## NbRh in P4/mmm
HSE12s results
density of states within about 0.4 eV of the Fermi level: 0.699 states/eV per atom

## WMoRu4Ir2 in Amm2, neutral Ir vacancy, 32-atom cell
hybrid DFT (HSE06) results
density of states within about 0.4 eV of the Fermi level: 0.496 states/eV per atom

## Ti₈Co₅Ir₃ in I4/mmm
vdW-DF-cx results
density of states within about 0.4 eV of the Fermi level: 1.031 states/eV per atom
spin polarisation near the Fermi level: 16.06 %
largest spin moment on one atom: 1.161 μB

## Pt5Se9Te in P1, neutral Pt vacancy (site 2 of 5), 30-atom cell
hybrid DFT (HSE06) results
remark: doubtful: the run may have ended in a false, metastable or unconverged electronic or spin state
density of states within about 0.4 eV of the Fermi level: 0.284 states/eV per atom

## Ti₄MnCo₃ in P4/mmm
DFT (r2SCAN) results
density of states within about 0.4 eV of the Fermi level: 0.864 states/eV per atom

## Fe₅Si₃ in P6₃/mcm, Rh_Si, dopant: Rh, 16.7%
hybrid DFT (HSE06) results
density of states within about 0.4 eV of the Fermi level: 0.291 states/eV per atom
spin polarisation near the Fermi level: -31.51 %
net spin moment of the cell: 27.88 μB
largest spin moment on one atom: 3.249 μB

## Hf2Ni3CuAl2 in P3m1, neutral Ni interstitial, 32-atom cell
DFT (LDA) results
density of states within about 0.4 eV of the Fermi level: 0.577 states/eV per atom

## hexagonal NbSi₂, Sc_Nb, dopant: Sc, 16.7%
DFT (LDA) results
density of states within about 0.4 eV of the Fermi level: 0.278 states/eV per atom

## VPd₆In in P4/mmm, Ti_V, 1 out of 4
TM results
density of states within about 0.4 eV of the Fermi level: 0.611 states/eV per atom
spin polarisation near the Fermi level: 17.97 %
net spin moment of the cell: 1.582 μB
largest spin moment on one atom: 0.935 μB

## RuSn₂ in I4/mcm, W_Sn, dopant: W, 25%
hybrid DFT (HSE06) results
density of states within about 0.4 eV of the Fermi level: 0.412 states/eV per atom

## Mg₃Y₃IrAgCu in P3, V_Mg×, supercell size: 27 atoms
hybrid DFT (HSE06) results
density of states within about 0.4 eV of the Fermi level: 0.621 states/eV per atom

## La₃PdGe₃ in Imm2, V_La× (next to 5 Ge and 2 Pd), supercell size: 35 atoms
optPBE-vdW results
density of states within about 0.4 eV of the Fermi level: 0.753 states/eV per atom

## YIr₃AlB in P6₃/mmc
WC results
density of states within about 0.4 eV of the Fermi level: 0.465 states/eV per atom

## FeCo₃ in I4/mmm
DFT (LDA) results
density of states within about 0.4 eV of the Fermi level: 1.518 states/eV per atom
spin polarisation near the Fermi level: -9.86 %
largest spin moment on one atom: 2.339 μB

## Fe₃CoRh₄As₈ in Cm
optPBE-vdW results
density of states within about 0.4 eV of the Fermi level: 0.461 states/eV per atom

## Zr₃ScIr₆In₄ in Pm
DFT-PBEsol results
density of states within about 0.4 eV of the Fermi level: 0.567 states/eV per atom
energy of mixing from Sc2Ir3In2 and Zr2Ir3In2 in the R3m structure: 3.087 meV/atom

## L12 TiIr₃, Cr_Ti, 1 out of 8
r2SCAN+rVV10 results
density of states within about 0.4 eV of the Fermi level: 0.634 states/eV per atom

## NaPd₃Ge₂ in Imma, Au_Pd (site 2 of 2), 1 out of 18
DFT-PBEsol results
density of states within about 0.4 eV of the Fermi level: 0.255 states/eV per atom

## GaAlSb₂ in C222, Se_Sb, 1 out of 16
r2SCAN+D3(BJ)-ATM results
remark: doubtful: the cells may differ in a second way, such as a distortion that only some of them made, so their differences needn't come from the stated change
density of states within about 0.4 eV of the Fermi level: 0.349 states/eV per atom

## La₂Ag₃Cu in Pmm2
BLYP results
density of states within about 0.4 eV of the Fermi level: 0.762 states/eV per atom

## Rh₄CuZn₃ in I4/mmm, Rh_Cu×, supercell size: 32 atoms
SOGGA results
density of states within about 0.4 eV of the Fermi level: 1.061 states/eV per atom

## Ba₂Pd₃AgIn₄ in C222, V_Ba×, supercell size: 30 atoms
hybrid DFT (HSE06) results
density of states within about 0.4 eV of the Fermi level: 0.461 states/eV per atom

## Ta₄ScV₇ in Cmm2, near pair
SCAN+rVV10 results
remark: doubtful: the average over energy may be far from the value at the Fermi level itself, and can even change the other way
density of states within about 0.4 eV of the Fermi level: 1.286 states/eV per atom

## Ba₂MgAu₃Ge₄ in P-4m2
hybrid DFT (HSE06) results
density of states within about 0.4 eV of the Fermi level: 0.311 states/eV per atom

## CaCoPdGe2 in I-4m2, neutral Pd vacancy, 25-atom cell
DFT (r2SCAN) results
density of states within about 0.4 eV of the Fermi level: 0.509 states/eV per atom
spin polarisation near the Fermi level: -3.95 %
net spin moment of the cell: 4.733 μB
largest spin moment on one atom: 1.308 μB

## Ta₂Mo₄B₃C in Amm2
rev-vdW-DF2 results
density of states within about 0.4 eV of the Fermi level: 0.527 states/eV per atom

## Ta9VMo6 in Cm, close pair
DFT (r2SCAN) results
density of states within about 0.4 eV of the Fermi level: 0.887 states/eV per atom
interaction energy of the pair (negative for attraction): -0.066 eV

## BaCoGa₆ in P4/mmm, Zn_Ga (next to 5 Ga), dopant: Zn, 4.17%
DFT-PBEsol results
density of states within about 0.4 eV of the Fermi level: 0.519 states/eV per atom

## MgPd₂Ag in P4/mmm, Li_Pd, 1 out of 16
r2SCAN+rVV10 results
remark: doubtful: the average over energy may be far from the value at the Fermi level itself, and can even change the other way
density of states within about 0.4 eV of the Fermi level: 0.284 states/eV per atom

## MoNiAs in P-62m, P substituting for As (3-fold site), 1 in 9
hybrid DFT (HSE06) results
density of states within about 0.4 eV of the Fermi level: 0.508 states/eV per atom

## CoNb3S6 in P6322, Sb substituting for Nb (site 1 of 2), 1 in 12
BEEF-vdW results
remark: doubtful: a missing or small moment may come from starting with too little spin, or none
density of states within about 0.4 eV of the Fermi level: 0.539 states/eV per atom

## PdPtCuAl in Fmmm
hybrid DFT (HSE06) results
density of states within about 0.4 eV of the Fermi level: 0.198 states/eV per atom
shear modulus (Hill average): 66.52 GPa
Young's modulus (Hill average): 178.1 GPa
highest zone-centre vibration of the computed cell: 335.5 cm⁻¹
energy of mixing from Pt2CuAl and Pd2CuAl in the Pmmm structure: -13.09 meV/atom
Poisson's ratio (Hill average): 0.339